First-principles data

Crystal, Space group, Theory, Result
ThHSI, R3m, r2SCAN+rVV10, E_exf per unit area 17.0 meV/Å^2; exfoliation energy E_exf 61 meV atom⁻¹; exfoliation energy relative to a lower-energy bulk stacking 17.5 meV/Å^2; electrostatic potential step across the monolayer 1.04 eV
K2CaSn2S4, C2/m, r2SCAN+rVV10, E_exf per unit area 15.5 meV/Å^2; exfoliation energy E_exf 56 meV atom⁻¹; exfoliation energy relative to a lower-energy bulk stacking 15.8 meV/Å^2
manganese bromide (MnBr2), P-3m1, r2SCAN+U+rVV10, E_exf per unit area 12.7 meV/Å^2; exfoliation energy E_exf 55 meV atom⁻¹; single-layer ionisation potential 6.85 eV; monolayer EA 3.33 eV
strontium platinum nitride (Sr6PtN), C2/m, r2SCAN+rVV10, E_exf per unit area 50.0 meV/Å^2; exfoliation energy E_exf 300 meV atom⁻¹; monolayer density of states at the Fermi level 0.62 per eV per atom; monolayer work function 2.68 eV; net moment μ_net of the free-standing layer 0.96 μB per formula unit
Y(SH)2I, P2_1/m, r2SCAN+rVV10, E_exf per unit area 22.2 meV/Å^2; exfoliation energy E_exf 59 meV atom⁻¹; single-layer ionisation potential 6.24 eV; monolayer EA 3.54 eV
NaYAt4, P2/m, r2SCAN+rVV10, E_exf per unit area 12.6 meV/Å^2; exfoliation energy E_exf 74 meV atom⁻¹; single-layer ionisation potential 6.08 eV; monolayer EA 3.78 eV
cobalt tantalum selenide (Co2TaSe3), P2_1/m, r2SCAN+rVV10, E_exf per unit area 22.5 meV/Å^2; exfoliation energy E_exf 71 meV atom⁻¹; single-layer ionisation potential 4.59 eV; monolayer EA 4.48 eV
SnP2Se6, R3, r2SCAN+rVV10, E_exf per unit area 16.8 meV/Å^2; exfoliation energy E_exf 65 meV atom⁻¹; single-layer ionisation potential 5.95 eV
AuNbS3, P21/m, r2SCAN+rVV10, E_exf per unit area 25.7 meV/Å^2; exfoliation energy E_exf 63 meV atom⁻¹; exfoliation energy relative to a lower-energy bulk stacking 26.0 meV/Å^2
strontium iridium nitride (Sr6IrN), C2/m, r2SCAN+rVV10, E_exf per unit area 46.2 meV/Å^2; exfoliation energy E_exf 272 meV atom⁻¹; monolayer density of states at the Fermi level 0.80 per eV per atom; monolayer work function 2.58 eV; geometric thickness of one layer (without vdW radii) 3.64 Å
Ba2RhZn, P63/mmc, r2SCAN+rVV10, E_exf per unit area 33.9 meV/Å^2; exfoliation energy E_exf 144 meV atom⁻¹; exfoliation energy relative to a lower-energy bulk stacking 34.5 meV/Å^2; monolayer density of states at the Fermi level 0.96 per eV per atom; monolayer work function 2.82 eV
C4H6CuO5, Pmn2_1, r2SCAN+rVV10, E_exf per unit area 19.0 meV/Å^2; exfoliation energy E_exf 28 meV atom⁻¹; single-layer ionisation potential 6.04 eV; monolayer EA 4.32 eV
MnAsSe4, C2/m, r2SCAN+rVV10, E_exf per unit area 20.7 meV/Å^2; exfoliation energy E_exf 77 meV atom⁻¹; exfoliation energy relative to a lower-energy bulk stacking 20.9 meV/Å^2; monolayer density of states at the Fermi level 0.25 per eV per atom; monolayer work function 5.53 eV
strontium phosphide (Sr2P), Cmce, r2SCAN+rVV10, E_exf per unit area 44.6 meV/Å^2; exfoliation energy E_exf 254 meV atom⁻¹; exfoliation energy relative to a lower-energy bulk stacking 45.0 meV/Å^2; monolayer density of states at the Fermi level 0.91 per eV per atom; monolayer work function 3.20 eV
Na2Se·5H2O, Cmcm, r2SCAN+rVV10, E_exf per unit area 54.8 meV/Å^2; exfoliation energy E_exf 86 meV atom⁻¹; rigid-layer exfoliation energy 69.3 meV/Å^2; single-layer ionisation potential 4.31 eV
V2MoTe5Se, Cm, r2SCAN+rVV10, E_exf per unit area 22.3 meV/Å^2; exfoliation energy E_exf 81 meV atom⁻¹; exfoliation energy relative to a lower-energy bulk stacking 22.7 meV/Å^2; electrostatic potential step across the monolayer 0.13 eV
chromium titanium vanadium oxide (CrTiV2O10), P-4m2, r2SCAN+rVV10, E_exf per unit area 22.5 meV/Å^2; exfoliation energy E_exf 69 meV atom⁻¹; single-layer ionisation potential 8.24 eV; monolayer EA 6.51 eV; geometric thickness of one layer (without vdW radii) 2.11 Å
BaSrPt intermetallic, C2/m, r2SCAN+rVV10, E_exf per unit area 36.3 meV/Å^2; exfoliation energy E_exf 207 meV atom⁻¹; monolayer density of states at the Fermi level 0.86 per eV per atom; monolayer work function 2.64 eV; net moment μ_net of the free-standing layer 0.24 μB per formula unit
MnGaBrCl4, C2/m, r2SCAN+U+rVV10, E_exf per unit area 10.2 meV/Å^2; exfoliation energy E_exf 48 meV atom⁻¹; single-layer ionisation potential 7.24 eV; monolayer EA 3.45 eV
HgCdAsBr, Pmma, r2SCAN+rVV10, E_exf per unit area 22.8 meV/Å^2; exfoliation energy E_exf 73 meV atom⁻¹; single-layer ionisation potential 5.80 eV
copper molybdenum selenide (Cu2MoSe4), P-42m, r2SCAN+rVV10, E_exf per unit area 19.2 meV/Å^2; exfoliation energy E_exf 83 meV atom⁻¹; exfoliation energy relative to a lower-energy bulk stacking 21.0 meV/Å^2; single-layer ionisation potential 5.44 eV
YHCl2, P6_3/mmc, r2SCAN+rVV10, E_exf per unit area 12.8 meV/Å^2; exfoliation energy E_exf 39 meV atom⁻¹; single-layer ionisation potential 7.70 eV; monolayer EA 2.74 eV
BiSiTe3, P-31m, r2SCAN+rVV10, E_exf per unit area 15.7 meV/Å^2; exfoliation energy E_exf 72 meV atom⁻¹; exfoliation energy relative to a lower-energy bulk stacking 16.0 meV/Å^2
MgPu2Br6, C2/m, r2SCAN+rVV10, E_exf per unit area 11.7 meV/Å^2; exfoliation energy E_exf 53 meV atom⁻¹; single-layer ionisation potential 4.42 eV; monolayer EA 4.20 eV